Calculated properties

DFT-r2SCAN predicts that the (11-20) facet of BiLi2CsBr6 (#148) (d_slab = 10.4 Å) has a γ_surf of 0.2 J/m^2.

DFT-r2SCAN predicts that the (101) facet of Co6BaAs4 (#139) (d_slab = 3.7 Å) (remark: doubtful) has a γ_surf of 1.0 J/m^2.

AM05 predicts that the (11-20) facet of Co2RuLa (#160) (d_slab = 6.2 Å) (remark: doubtful: it includes the strain energy of another functional's geometry) has a γ_surf of 2.0 J/m^2.

DFT-HSE06 gives the (11-20) facet of Ti2HfSiC4 (#156) (d_slab = 6.7 Å) a γ_surf of 1.9 J/m^2.

MEAM (force field) gives the (11-20) surface of MnFe2Ni (P3m1) (4.9 Å film) a γ_surf of 2.0 J/m^2.

DFT-PBEsol predicts that the (100) facet of In2PAs (#29) (d_slab = 7.3 Å) has a γ_surf of 0.4 J/m^2.

DFT-HSE06 predicts that the (110) facet of CuPdYLa (#216) (d_slab = 10.0 Å) (remark: doubtful: it includes the strain energy of another functional's geometry) has a γ_surf of 0.8 J/m^2.

DFT-HSE06 predicts that the (001) facet of Al3GaW3Ge2 (#5) (d_slab = 13.3 Å) (remark: doubtful: it includes the strain energy of another functional's geometry) has a γ_surf of 2.1 J/m^2.

DFT-HSE06 gives the (100) facet of Ga2IrO6 (#58) (d_slab = 9.0 Å) (remark: doubtful: it includes the strain energy of another functional's geometry) a γ_surf of 0.7 J/m^2.

DFT-PBEsol gives the (11-20) facet of Cu5Ni (#164) (d_slab = 5.0 Å) a γ_surf of 2.1 J/m^2.

AM05 predicts that the (110) facet of W2TaTi (#216) (d_slab = 11.2 Å) (remark: doubtful: it includes the strain energy of another functional's geometry) has a γ_surf of 3.0 J/m^2.

BEEF-vdW gives the (010) facet of GdSeO3Cl (#62) (d_slab = 7.0 Å) (remark: doubtful: it includes the strain energy of another functional's geometry) a γ_surf of 0.4 J/m^2.

DFT-r2SCAN gives the (110) facet of eta-Mn3N2 (d_slab = 5.9 Å) (remark: not the ground state) a γ_surf of 1.1 J/m^2.

MEAM (force field) predicts that the (0001) facet of CuPt2 (#194) (d_slab = 19.7 Å) has a γ_surf of 1.3 J/m^2.

DFT-PBEsol gives the (110) facet of AuMgBa2 (#123) (d_slab = 8.5 Å) a γ_surf of 0.5 J/m^2.

PET-MAD-S 1.6 (machine-learned potential) gives the (001) surface of AgCu (Cmmm) (12.4 Å film) a γ_surf of 1.4 J/m^2.

DFT-PBEsol gives the (110) facet of Au2CsP (#63) (d_slab = 8.7 Å) a γ_surf of 0.5 J/m^2.

r2SCAN+rVV10 gives the (001) facet of ScLaO3 (#11) (d_slab = 6.4 Å) a γ_surf of 0.8 J/m^2.

r2SCAN+SOC predicts that the (11-20) facet of Mo3TaTi2 (#156) (d_slab = 6.8 Å) (remark: doubtful: it includes the strain energy of another functional's geometry) has a γ_surf of 2.5 J/m^2.

HSEsol gives the (110) facet of NiScMg (#123) (d_slab = 9.0 Å) (remark: doubtful: it includes the strain energy of another functional's geometry) a γ_surf of 1.3 J/m^2.

DFT-PBEsol gives the (010) facet of Pt5Rh2Fe2 (#69) (d_slab = 11.4 Å) a γ_surf of 2.2 J/m^2.

DFT-r2SCAN gives the (010) facet of NiY2P (#38) (d_slab = 11.6 Å) a γ_surf of 1.6 J/m^2.

r2SCAN+rVV10 gives the (101) facet of Al5AuRu4 (#123) (d_slab = 8.9 Å) (remark: doubtful: it includes the strain energy of another functional's geometry) a γ_surf of 2.8 J/m^2.

DFT-PBEsol predicts that the (001) facet of InCu3Ag (#2) (d_slab = 18.2 Å) has a γ_surf of 1.1 J/m^2.